First-principles data

formula; symmetry; system; method; remark; static permittivity; expt.
tetragonal PbTiO3; P4mm; -0.5% biaxial strain in the (110) plane; PBEsol; -; 81; unstrained PbTiO3 (tetragonal perovskite, P4mm): static permittivity 200 (298 K)
orthorhombic perovskite AlScO₃; -; under biaxial strain of -1.2% in the (001) plane; PBE; -; 20; -
GeSiO4; Cmmm; -; PBEsol; -; 13; -
t-HfO₂; -; 2 GPa; r2SCAN; -; 85; HfO2 (phase not stated): static permittivity 25 (gate dielectric)
MoAl₆O₁₂; R3̄; -; PBEsol; -; 24; -
Al₂PAs; P4̄m2; under biaxial strain of +2.4% in the (001) plane; PBE; doubtful; 11; -
tetragonal perovskite NbKO₃; -; under biaxial strain of -2.4% in the (001) plane; r2SCAN; doubtful: it relaxed to a cell whose proportions differ from the given one's by over 8%; 55; unstrained NbKO3 (Amm2): static permittivity 700 (293 K, approximate value)
delafossite ScCuO2; R-3m; at 3 GPa; PBEsol; -; 13; -
α-Sr₃P₂O₈; -; under biaxial strain of +1.6% in the (0001) plane; LDA; -; 23; -
B2 CsCl; -; under biaxial strain of +1.5% in the (001) plane; PBEsol; -; 9; unstrained CsCl (Pm-3m): static permittivity 7.2 (table mostly at 300 K)
Sc₂O₃; R3̄c; ε_[0001] = +2%, uniaxial; PBEsol; -; 21; unstrained Sc2O3 (bixbyite, Ia-3): static permittivity 14
Al₄AsSb₃; I4̄2m; -; PBEsol; doubtful; 13; -
In₂O₂ClBr; Pmm2; -; PBE+D3(BJ); -; 8; -
cubic PbF₂; -; starting from the Aba2 structure; PBEsol; doubtful; 25; static permittivity 29.3 (cubic)
GaAl2B3N6; P3m1; +1.5% shear strain between [11-20] and [1-100]; r2SCAN; -; 10; -
AlInCu₂O₄; P3̄m1; at the lattice parameters of Cu₂GaAlO₄; PBE; -; 9; -